We ran r2SCAN+U on K5Mn3F12 (P4/m) and found that its net moment is 0.20 μB per atom. When AgBe3S4 (P-4m2) is calculated with r2SCAN+rVV10, the net moment is 0.00 μB per atom. We ran DFT-PBE on TlPbI3 (Cmcm) and found that its net moment is 0.00 μB per atom. When Li2ZrN2 (P-3m1) is calculated with r2SCANh, the net moment is 0.00 μB per atom. When Sm3Tl5 (Cmcm) is calculated with DFT-PBEsol (remark: 4f moments left out), the net moment is 0.00 μB per atom. When sodium hexafluorozirconate (P312) is calculated with r2SCAN0, the net moment is 0.00 μB per atom. We ran DFT-r2SCAN on CsUTaO6 (Imma) and found that its net moment is 0.00 μB per atom. When AlSb2S4Br (C2/m) is calculated with r2SCAN+D4, the net moment is 0.00 μB per atom. When nickel oxide (P4_2/mmc) is calculated with DFT-PBE, the net moment is 0.00 μB per atom. We ran DFT-r2SCAN on cubic potassium hexafluorogermanate and found that its net moment is 0.00 μB per atom. When Ba2SrSnSe4 (R-3m) is calculated with r2SCAN+rVV10, the net moment is 0.00 μB per atom. We ran DFT-r2SCAN on TiFe3Co8Al4 (P4/mmm) and found that its net moment is 1.00 μB per atom. We ran r2SCAN+rVV10 on TlMn3O6 (C2/m) and found that its net moment is 0.00 μB per atom. When Au2As2O7 (Imm2) is calculated with DFT-r2SCAN, the net moment is 0.00 μB per atom. We ran HSEsol on BaCaP2Se6 (P2_1) and found that its net moment is 0.00 μB per atom. We ran r2SCAN+rVV10 on Rb2PtCl5 (P4/mmm) and found that its net moment is 0.00 μB per atom. When cubic Laves phase lanthanum dialuminide is calculated with DFT-r2SCAN, the net moment is 0.00 μB per atom. We ran DFT-r2SCAN on ScAsO4 (P2/c) and found that its net moment is 0.00 μB per atom. We ran r2SCAN+U on Bi2CoFeO6 (P1) and found that its net moment is 0.20 μB per atom. We ran DFT-PBE on NiMnCr2O6 (R3) and found that its net moment is 0.70 μB per atom. We ran r2SCAN+rVV10 on Eu3PI3 (P2_1/m) (remark: the magnetic order is undecided) and found that its net moment is 3.00 μB per atom. When BaMgO2 (R-3m) is calculated with DFT-PBE, the net moment is 0.00 μB per atom. When beryllium metaphosphate (C2/m) is calculated with r2SCAN+rVV10, the net moment is 0.00 μB per atom. We ran DFT-r2SCAN on BeAl2SiN4 (Pc) and found that its net moment is 0.00 μB per atom. We ran DFT-PBEsol on CaMnO2 (Pmmn) and found that its net moment is 0.00 μB per atom. When α-molybdenum tetrachloride is calculated with r2SCAN+U+rVV10, the net moment is 0.00 μB per atom. We ran DFT-r2SCAN on Li2Ta2N3 (P6_3/mmc) and found that its net moment is 0.09 μB per atom. We ran r2SCAN+rVV10 on rubidium tetrabromoaurate (C2/c) and found that its net moment is 0.00 μB per atom. We ran DFT-r2SCAN on CsMoO3Cl (Pnma) and found that its net moment is 0.00 μB per atom. When NaMn2AsO6 (R3) is calculated with DFT-r2SCAN, the net moment is 0.20 μB per atom. When CaYScO4 (P4_122) is calculated with r2SCAN+U, the net moment is 0.00 μB per atom. When Cs3Na(CN)2 (P-3m1) is calculated with DFT-r2SCAN, the net moment is 0.00 μB per atom.